[r²SCAN] GeLa4Sb (space group P21/m, No. 11): density of states at the Fermi level = 0.69 per eV per atom